Computed values

compound  space group  theory  result
YBi11W4Te4O42  P1  r²SCAN+U  net moment 0.00 μB per atom
Cd2ZrSiN4  Pc  DFT-r2SCAN  density 6.02 g/cm³; energy above competing phases 110 meV/atom; cohesive energy 4.74 eV/atom